| formula | space group | case | theory | remark | formation enthalpy [eV] |
|---|---|---|---|---|---|
| orthorhombic Al2Ga3As3Sb2 | Imm2, orthorhombic | neutral interstitial arsenic, 30-atom simulation cell, with respect to the elemental phases | optB86b-vdW | doubtful: it includes the strain energy of another functional's geometry | 2.70 |
| monoclinic RuCl2Br | Cc, monoclinic | neutral ruthenium vacancy defect, 32-atom simulation cell, with respect to the elemental phases | rVV10 | - | 1.36 |
| orthorhombic AlRu6Zr5 | Immm, orthorhombic | neutral ruthenium-on-zirconium antisite (site 3 of 3), 24-atom simulation cell, with respect to the elemental phases | LDA | doubtful: it includes the strain energy of another functional's geometry | 3.25 |
| cubic CuPt6Cr | Fm-3m, cubic | neutral chromium-on-copper antisite, 32-atom simulation cell, with respect to the elemental phases | BEEF-vdW | - | -0.72 |
| monoclinic AlB3N3As | Pm, monoclinic | neutral nitrogen vacancy defect (site 2 of 3), 32-atom simulation cell, with respect to the elemental phases | r2SCAN | - | 3.58 |
| Ga6P4AsSb | Pm | neutral Sb-on-P antisite (site 1 of 4), 24-atom cell, from the pure elements | PBEsol | - | 0.93 |
| triclinic Zr4CN3 | P-1, triclinic | neutral carbon-on-nitrogen antisite (site 3 of 3), 32-atom simulation cell, with respect to the elemental phases | PET-MAD-S 1.6 (machine-learned potential) | - | 1.51 |
| monoclinic GaIn6P4As3 | Cm, monoclinic | neutral arsenic vacancy defect (next to 1 Ga and 3 In), 42-atom simulation cell, with respect to the elemental phases | r²SCAN+D3(BJ) | doubtful: it includes the strain energy of another functional's geometry | 2.87 |
| tetragonal Ni6FeCr | P4/mmm, tetragonal | neutral chromium-on-nickel antisite (next to 4 Cr and 8 Ni), 32-atom simulation cell, with respect to the elemental phases | r²SCAN+rVV10 | - | 0.90 |
| tetragonal PdPt9Hf2 | P4/mmm, tetragonal | neutral palladium-on-hafnium antisite, 24-atom simulation cell, with respect to the elemental phases | PBEsol | doubtful | 4.40 |
| tetragonal BiPt12Mg3 | P4/mmm, tetragonal | neutral magnesium vacancy defect (site 2 of 2), 32-atom simulation cell, with respect to the elemental phases | PET-OMAD-S (machine-learned potential) | - | 3.25 |
| monoclinic NbTa11 | C2/m, monoclinic | neutral tantalum vacancy defect (site 2 of 5), 36-atom simulation cell, Ta-rich chemical potentials | r²SCAN+SOC | doubtful: it includes the strain energy of another functional's geometry | 3.19 |
| tetragonal Au8Ni4Ba | I4/mmm, tetragonal | neutral nickel-on-gold antisite (10-fold site), 26-atom simulation cell, with respect to the elemental phases | PBEsol | doubtful: it relaxed to a cell whose proportions differ from the given one's by over 8% | 0.60 |
| VTiTaO6 | P42nm | neutral Ti-on-V antisite, 36-atom cell, from the pure elements | r2SCAN | - | -1.61 |
| orthorhombic Al4Ga2P3As3 | Pmm2, orthorhombic | neutral gallium-on-aluminum antisite (site 1 of 4), 24-atom simulation cell, with respect to the elemental phases | PBEsol | - | 0.29 |
| ScTe3 | - | neutral scandium vacancy defect in a sheet, 32-atom simulation cell, Sc-rich chemical potentials | PBEsol | - | 4.28 |